Simulation summary

crystal & symmetry & case & experiment & functional & remark & result \\
\hline
VMoN2 & P6_3/mmc, hexagonal & - & - & DFT-PBE & - & volume 9.3 Å³/atom \\
Na2CoGeO4 & Pmn2_1, orthorhombic & ferromagnetic (001) sheets with alternating magnetization & - & DFT-PBEsol & - & magnetization M 0.00 μB/atom \\
AuGaAl & F-43m, cubic & biaxial ε∥ = +4.5%, (001) plane & - & DFT-PBEsol & - & crystal density 8.676 g/cm³; average distance from each atom to its closest neighbor 2.639 Å; distance from gallium to the closest atom in its first coordination shell 2.639 Å; largest Ga–ligand distance in the first coordination shell 2.639 Å; perpendicular strain ε⊥ along the (001) normal -5.717 % \\
Pt2Ti2GeSi3 & Pm, monoclinic & - & - & DFT-PBEsol & - & formation energy per atom -0.60 eV atom⁻¹ \\
Pb3Cd3S2Se4 & P4mm & - & - & rev-vdW-DF2 & - & volume 26.2 Å³/atom \\
Zr5SiN8 & R-3m, rhombohedral & - & - & DFT-PBEsol & doubtful & directionally averaged hole effective mass (harmonic mean) 0.595 m₀ \\
LiCd & Pm-3m & - & - & MACE-MPA-0 (machine-learned potential) & without LO-TO splitting & highest optical phonon frequency at Γ 286 cm^-1 \\
GeZn2O3 & Cm, monoclinic & - & - & HSE06@PBE & - & calculated band gap 2.36 eV \\
pyrochlore AgTaO3 & Fd-3m & -2.4% biaxial strain in the (110) plane & - & DFT-PBE & - & strain energy Es 11.92 meV per atom; ⟨σ∥⟩ (tension positive) -5.423 GPa \\
Ga4PAs2Sb & Pmm2, orthorhombic & - & - & DFT (LDA) & doubtful: the gap is so narrow that the bands may be inverted & electron effective mass 0.03 m₀ \\
Ta3Hf2MnSb2 & Pm, monoclinic & - & - & SevenNet-0 (machine-learned potential) & - & formation energy per atom -0.07 eV atom⁻¹ \\
Cs2SiCl2F4 & I4/mmm, tetragonal & under biaxial strain of +1% in the (110) plane, other dimensions fixed & - & HSE06@PBE & - & calculated band gap 6.95 eV \\
HfZrO4 & P-4m2 & +3% shear strain between [001] and [110] & - & DFT-PBEsol & - & lowest q = 0 optical phonon frequency ν_opt (minus sign if imaginary) 101.0 cm^-1 \\
MnFe2Pt4Pd5 & Pmmm, orthorhombic & - & - & DFT-PBEsol & - & volume 14.2 Å³/atom \\
ordered Au3Sn0.5Ge0.5 & Pmm2, orthorhombic & - & - & DFT-r2SCAN & - & formation energy per atom 0.06 eV atom⁻¹ \\
AuGaSTe & R3m, rhombohedral & at 1 GPa & - & PBE+D3(BJ) & - & ΔV/V0 -1.736 % \\
LaY & P-6m2 & - & - & DFT-PBE & - & density of states N(E) averaged over approximately EF ± 0.2 eV 1.688 states/eV per atom; average electron speed at the Fermi level 2.947 10⁵ m/s \\
LaSbN2I2 & Pmm2, orthorhombic & - & - & PBE+D3(BJ) & - & crystal density 5.636 g/cm³; average distance from each atom to its closest neighbor 2.518 Å; cell length a 3.846 Å; b 4.182 Å; cell parameter along the c axis 9.936 Å; mean distance d_avg of the 2 nearest atoms from the I site 3.127 Å \\
Suzuki-type Li6CoCl8 & - & - & - & DFT (LDA) & doubtful: the average over energy may be far from the value at the Fermi level itself, and can even change the other way & density of states N(E) averaged over approximately EF ± 0.4 eV 0.270 states/eV per atom; spin polarisation near the Fermi level -86.81 % \\
AlAs & - & biaxial ε∥ = -2%, (001) plane & unstrained AlAs (F-43m): band gap = 2.16 eV (298 K) & DFT-r2SCAN & - & calculated band gap 1.63 eV \\
Mg2Cd2Te3Se & C2, monoclinic & biaxial ε∥ = -1%, (001) plane & - & DFT-PBEsol & - & cell length a 14.06 Å; b 6.281 Å; cell parameter along the c axis 6.418 Å; crystal density 4.809 g/cm³; average distance from each atom to its closest neighbor 2.670 Å; distance from selenium to the closest atom in its first coordination shell 2.572 Å \\
Li12Au4SO11 & Amm2, orthorhombic & - & - & DFT-PBE & - & calculated direct gap Eg,dir 1.672 eV \\
MoReS3Se & P3m1, trigonal & biaxial ε∥ = +1.2%, (0001) plane & - & PBE+D3(BJ) & - & magnetization M 0.05 μB/atom \\
alpha-LiBi & - & - & band gap = 0 eV (α, L1_0, a metal, no gap) & DFT-PBEsol & - & calculated band gap 0.00 eV \\
LaGe2 & P6/mmm & - & - & DFT-PBEsol & - & density of states N(E) averaged over approximately EF ± 0.2 eV 0.688 states/eV per atom; average electron speed at the Fermi level 5.432 10⁵ m/s \\
PtSTe & P-6m2, hexagonal & - & - & PBE+D3(BJ) & - & crystal density 9.584 g/cm³; average distance from each atom to its closest neighbor 2.594 Å; cell length a 3.589 Å; cell parameter along the c axis 11.02 Å; mean distance d_avg of the 6 nearest atoms from the Pt site 2.594 Å \\
WS2 & - & free-standing 2D crystal, uniaxial strain of +2% in the sheet plane, transverse to the shortest primitive vector, no Poisson relaxation & - & DFT-PBEsol & - & strain energy Es 5.103 meV per atom; σ2D (uniaxial, tensile positive) 2.900 N/m \\
BaCaHf2O6 & Amm2 & - & - & PBE0 & - & calculated direct gap Eg,dir 6.456 eV \\
InTe & R3m, rhombohedral & in the InSe lattice & - & PBE+D3(BJ) & - & average distance from each atom to its closest neighbor 2.724 Å; mean distance d_avg of the 3 nearest atoms from the Te site 2.770 Å \\
Mg2SbI & R3m, rhombohedral & - & - & PBE+D3(BJ) & - & directionally averaged hole effective mass (harmonic mean) 0.287 m₀; modulus of rigidity (Hill average) 8.79 GPa; Young's modulus E in the Hill approximation 23.34 GPa; single-crystal elastic constant C11 50.17 GPa; single-crystal elastic constant C12 30.07 GPa \\
MoAg & Cmmm & +1.6% biaxial strain in the (001) plane & - & DFT-PBEsol & - & largest Ag–ligand distance in the first coordination shell 2.919 Å; perpendicular strain ε⊥ along the (001) normal -1.655 % \\
SnGe & P63mc & - & - & DFT-r2SCAN & doubtful & density of states N(E) averaged over approximately EF ± 0.2 eV 0.017 states/eV per atom \\